Simulation summary

β-Ga2O3 (C2/m), Li on Ga's site next to interstitial H, charge +1, at a 4-fold site of Ga, Cs symmetry by PBEsol at r2SCAN's lattice (remark: further local modes may be missing) => hydrogen–oxygen bond distance in the defect center 0.985 Å, H···A distance (A = nearest acceptor faced by the defect H, here O) 2.221 Å